* silver at a Σ7 (321)[-111] symmetrical tilt grain boundary in face-centered cubic copper, 1.05 solute atoms per nm²: RPBE (remark: the same calculation in r2SCAN missed its lab check) impurity segregation energy at its preferred segregation site, relative to its preferred site in bulk copper (negative if bound) -0.47 eV